We ran rev-vdW-DF2 on the elementary step N2O* ⟶ N2* + O* on a Ru(0001) surface precovered with 1,5-cyclooctadiene at 1.3 nm⁻² (1.59 nm² cell, cod: 1,5-cyclooctadiene) (remark: this method missed its lab check on clean surfaces' barriers) and found that its reaction barrier measured from the adsorbed reactant is 0.11 eV, its reverse Ea relative to isolated adsorbed products is 2.74 eV and its ETS relative to the gas-phase reactant is -1.31 eV.